Simulation summary

RbMgNaTe2 in #119 / AM05 / bulk modulus B0: 15 GPa
hcp copper / DFT (LDA) / bulk modulus B0: 185 GPa [expt.: Cu (Fm-3m): bulk modulus 142 GPa (isothermal)]
wurtzite cadmium monosulfide in #186 / PET-OMat-S (machine-learned potential) / bulk modulus B0: 53 GPa [expt.: bulk modulus 61.5 GPa]
ZrTe in P-6m2 / PET-OMAD-S (machine-learned potential) / bulk modulus B0: 100 GPa
Fe2Ag3Ge in #194 / SevenNet-l3i5 (machine-learned potential) / bulk modulus B0: 70 GPa
magnesium molybdate in #15 / rVV10 / bulk modulus B0: 59 GPa
PbSnZnSe3 in #11 / SevenNet-0 (machine-learned potential) / bulk modulus B0: 21 GPa
Sc2Ir3In2 in #160 / MACE-MPA-0 (machine-learned potential) / bulk modulus B0: 126 GPa
Co3FeNi4 in #8 / EAM (force field) / bulk modulus B0: 172 GPa
Ru2RhNiAl4 in #99 / DFT-PBEsol / bulk modulus B0: 203 GPa
Mg5Zn3 in #65 / PET-MAD-S 1.6 (machine-learned potential) / bulk modulus B0: 49 GPa
TiMnIrNi in #131 / DFT-PBEsol (remark: doubtful: it relaxed to a cell whose proportions differ from the given one's by over 8%) / bulk modulus B0: 214 GPa
PrPtPdGa in #186 / PET-OMat-S (machine-learned potential) / bulk modulus B0: 95 GPa
V5ReFe4 in #123 / rVV10 / bulk modulus B0: 216 GPa
V5C4N in #166 / PET-OMat-S (machine-learned potential) / bulk modulus B0: 281 GPa
Lu2TeS in #194 / PET-OMat-S (machine-learned potential) / bulk modulus B0: 83 GPa